Computed values

According to ωB97M-V//ωB97X-D3(BJ), gaseous ZrOCl (name: chlorooxozirconium) has a Zr 5s share of the orbital emptied by vertical ionization of 49 %, a Zr 4d share of the orbital emptied by vertical ionization of 42 %, a share of the orbital emptied by vertical ionization that lies outside the free atoms' occupied shells of 7 % and a root-mean-square radius of the orbital emptied by vertical ionization of 1.8 Å.